First-principles data

At the r2SCAN meta-GGA level, DyBi2O4Cl in P4/mmm shows a highest phonon frequency of 593 cm-1, a mean phonon frequency of 260 cm-1, a Debye temperature of the mean phonon frequency of 498 K, a widest phonon gap of 0 cm-1, a zero point energy of 48.3 meV/atom and an isochoric specific heat at 298 K of 0.250 J/(g K).
At the r2SCAN+rVV10 level, triclinic Gd2NBr3 in P-1 shows a highest phonon frequency of 646 cm-1, a mean phonon frequency of 174 cm-1, a Debye temperature of the mean phonon frequency of 335 K, a widest phonon gap of 173 cm-1, a zero point energy of 32.4 meV/atom and an isochoric specific heat at 298 K of 0.241 J/(g K).
According to r2SCAN+rVV10, tetragonal Ag2CdI4 in I-42m has a highest phonon frequency of 153 cm-1, a highest longitudinal phonon frequency at gamma of 153 cm-1, a mean phonon frequency of 80 cm-1, a Debye temperature of the mean phonon frequency of 153 K, a widest phonon gap of 21 cm-1 and a zero point energy of 14.9 meV/atom.
At the r2SCAN+rVV10 level, orthorhombic BaGa2Se4 in Cccm shows a highest phonon frequency of 291 cm-1, a mean phonon frequency of 143 cm-1, a Debye temperature of the mean phonon frequency of 275 K, a widest phonon gap of 20 cm-1, a zero point energy of 26.6 meV/atom and an isochoric specific heat at 298 K of 0.280 J/(g K).
According to r2SCAN+rVV10, triclinic Hg2NpO4 in P-1 has a highest phonon frequency of 704 cm-1, a highest longitudinal phonon frequency at gamma of 704 cm-1, a mean phonon frequency of 251 cm-1, a Debye temperature of the mean phonon frequency of 482 K, a widest phonon gap of 0 cm-1 and a zero point energy of 46.8 meV/atom.
At the r2SCAN+rVV10 level, cubic Ag3TaS4 in P-43m shows a highest phonon frequency of 397 cm-1, a mean phonon frequency of 183 cm-1, a Debye temperature of the mean phonon frequency of 352 K, a widest phonon gap of 99 cm-1, a zero point energy of 34.1 meV/atom and an isochoric specific heat at 298 K of 0.289 J/(g K).
At the r2SCAN+U level, monoclinic VAs2O7 in P21 shows a highest phonon frequency of 984 cm-1, a highest longitudinal phonon frequency at gamma of 983 cm-1, a mean phonon frequency of 423 cm-1, a Debye temperature of the mean phonon frequency of 811 K, a widest phonon gap of 137 cm-1 and a zero point energy of 78.6 meV/atom.
According to r2SCAN+U, monoclinic ZnCr2O6 in C2/m has a highest phonon frequency of 1037 cm-1, a highest longitudinal phonon frequency at gamma of 1031 cm-1, a mean phonon frequency of 401 cm-1, a Debye temperature of the mean phonon frequency of 769 K, a widest phonon gap of 80 cm-1 and a zero point energy of 74.5 meV/atom.
According to r2SCAN+rVV10, monoclinic Ba2Cu2ThSe5 in C2/m has a highest phonon frequency of 219 cm-1, a highest longitudinal phonon frequency at gamma of 219 cm-1, a mean phonon frequency of 119 cm-1, a Debye temperature of the mean phonon frequency of 228 K, a widest phonon gap of 0 cm-1 and a zero point energy of 22.1 meV/atom.
At the r2SCAN meta-GGA level, Al3BC3 in P63cm shows a highest phonon frequency of 1675 cm-1, a mean phonon frequency of 546 cm-1, a Debye temperature of the mean phonon frequency of 1048 K, a widest phonon gap of 435 cm-1, a zero point energy of 101.6 meV/atom and an isochoric specific heat at 298 K of 0.830 J/(g K).
At the r2SCAN+rVV10 level, monoclinic In2TeSe2 in C2/m shows a highest phonon frequency of 243 cm-1 and a highest longitudinal phonon frequency at gamma of 243 cm-1.
At the r2SCAN+rVV10 level, tetragonal Hg2Cd3SeS4 in I-4m2 shows a highest phonon frequency of 296 cm-1 and a highest longitudinal phonon frequency at gamma of 288 cm-1.
At the r2SCAN+U level, monoclinic MnFeP4O12 in C2/c shows a highest phonon frequency of 1364 cm-1, a highest longitudinal phonon frequency at gamma of 1351 cm-1, a mean phonon frequency of 515 cm-1, a Debye temperature of the mean phonon frequency of 988 K, a widest phonon gap of 105 cm-1 and a zero point energy of 95.8 meV/atom.
According to r2SCAN meta-GGA, orthorhombic BaAg2TiO4 in I222 has a highest phonon frequency of 723 cm-1, a highest longitudinal phonon frequency at gamma of 723 cm-1, a mean phonon frequency of 259 cm-1, a Debye temperature of the mean phonon frequency of 498 K, a widest phonon gap of 157 cm-1 and a zero point energy of 48.2 meV/atom.
According to r2SCAN+rVV10, rhombohedral Cd2P2Se6 in R-3 has a highest phonon frequency of 464 cm-1, a mean phonon frequency of 175 cm-1, a Debye temperature of the mean phonon frequency of 336 K, a widest phonon gap of 117 cm-1, a zero point energy of 32.5 meV/atom and an isochoric specific heat at 298 K of 0.302 J/(g K).
According to r2SCAN meta-GGA, monoclinic CaZn2(O2)(PO4)2 in C2/c has a highest phonon frequency of 1611 cm-1, a mean phonon frequency of 441 cm-1, a Debye temperature of the mean phonon frequency of 846 K, a widest phonon gap of 435 cm-1, a zero point energy of 82.1 meV/atom and an isochoric specific heat at 298 K of 0.666 J/(g K).